Simulation summary

crystal; space group; theory; mean Bader basin volume (Sc) [Å³]; mean Bader basin volume (Ni) [Å³]; mean Bader basin volume (Ga) [Å³]
Ga2Ni7Sc3; No. 166; r²SCAN; 11.0; 14.6; 13.8